Simulation summary

A two-dimensional structure of Hf5S5Se3Te2 (space group Cm) (2 layers) was studied in LDA (remark: doubtful), where its EA equals 5.06 eV.

A (101) slab of BaAlSiF (space group P4/nmm) (11.5 Å film) was studied in r2SCAN, where its average nearest-neighbour interatomic distance equals 2.551 Å, its vertical distance between the film's topmost and bottommost nuclei equals 10.57 Å and its shortest nearest-neighbor distance equals 2.438 Å.

A (110) slab of Pt (space group I4/mmm) (11.9 Å film) was studied in LDA, where its N(E) within ~0.2 eV of EF equals 1.199 states/eV per atom.

The (110) surface of MgRuGa (space group I4mm) (9.0 Å film) was studied in HSEsol+SOC (remark: doubtful: it includes the strain energy of another functional's geometry), where its γ_surf equals 1.79 J m⁻².

Within PET-OMAD-S (machine-learned potential), the (010) surface of Nb11Mo (space group Cmmm) (20.8 Å film) is found to have a γ_surf of 2.15 J m⁻².

Ag4Au4Al (space group Cm) was studied in PET-OMat-S (machine-learned potential), where its cell volume per atom equals 17.5 Å^3/atom.

Within r2SCAN, V_S[0] in a sheet of SiS (48-atom cell, Si-rich) is found to have an E_f of 1.34 eV.

Mo_Cr in CrNi7 (space group P4/mmm) (1 in 4) was studied in PBEsol (remark: doubtful), where its N(E) within ~0.4 eV of EF equals 1.582 states/eV per atom, its spin polarization near the Fermi level equals -9.94 %, its total spin magnetic moment of the cell equals 1.046 Bohr magnetons and its largest on-site spin moment equals 1.157 Bohr magnetons.

Within PBEsol, a (001) slab of Ca2MgO3 (space group Immm) (19.5 Å film) is found to have a calculated VBM–CBM gap of 2.23 eV.

N_i[0] in TaNb2WP4 (space group Pmm2) (32-atom cell) was studied in HSE06 (remark: doubtful: the average over energy may be far from the value at the Fermi level itself, and can even change the other way), where its N(E) within ~0.4 eV of EF equals 0.266 states/eV per atom.

Ag3Al (space group C2/m) was studied in OFR2, where its N(E) within ~0.2 eV of EF equals 0.273 states/eV per atom.

Within HSE06, Mg13Mn (space group C2/m) (remark: not the ground state) is found to have a N(E) within ~0.4 eV of EF of 0.327 states/eV per atom, a spin polarization near the Fermi level of -10.27 % and a largest on-site spin moment of 4.184 Bohr magnetons.

Pb_P (next to 3 P) in P2Se (space group P21/m) (1 in 16) was studied in vdW-DF2, where its calculated HOMO-LUMO gap equals 0.000 eV.

Within PET-MAD-S 1.6 (machine-learned potential), S_N in Ti3Ga2N (space group P4132) (1 in 4) is found to have an energy of substitution of 0.64 eV.

Within HSE06, a (100) slab of ThCrS3 (space group Pnma) (3.5 Å film) (remark: not the ground state) is found to have an IP of 6.18 eV.

A (10-10)-oriented slab of KCoCl3 (about 12 Å thick (on the ordered crystal's own axes)) was studied in r2SCAN, where its EA equals 4.05 eV.